Computed values

formula, case, functional, remark, result
clean (111) surface of platinum, "Ni atom (in C3NiO3; bonded to 3 C, and to 3 Pt of the surface) of the adsorbed product of the step Ni(CO)4 → Ni(CO)3* + CO*, coverage 0.94 per nm²", RPBE ΔSCF on r2SCAN+rVV10 geometries, not checked against measurements; the program warned about the relaxation's electronic state; the product may have lower forms; less sure for a transition metal in a compound, shift in Ni 2p3/2 core ionisation energy (binding energy plus adsorbate-free surface work function) relative to nickel attached to 4 C in Ni(CO)4 gas -2.84 eV
"clean (010) face of orthorhombic NiSi (Pnma, shortest axis b)", "surface Ni atom (bonded to 4 Si, and to 2 C of the adsorbate; 0.2 Å above the adsorbate-free surface's top heavy atom) beside reacted Pt(MeCp)Me3 (split into C2H6Pt (on Ni and Si), C6H7 (on Ni and Si) and CH3 (on Si)), coverage 0.89 per nm²", r2SCAN ΔSCF on r2SCAN+rVV10 geometries, "its lab check passed, but had no case like this; the thin slab distorts; the surface is metastable, as it has a lower form; other products may be lower", nickel 2p3/2 core-electron binding energy shift (ΔCEBE) from the same level in the substrate -0.74 eV; Ni 2p3/2 BE shift from the substrate line (initial-state part only) -0.72 eV; relaxation contribution to the Ni 2p3/2 chemical shift with respect to the substrate peak -0.02 eV